DFT results

We ran r2SCAN meta-GGA on hcp Ru(10-10) dosed at random with O to 7.6 atoms/nm² and then annealed (mean of 2 samples, cut with its top layer 0.78 Å above the next, 92 Å² surface cell) (remark: the samples are probably one ordered structure) and found that its mean Ru-O bond length between added atoms and substrate is 2.03 angstrom.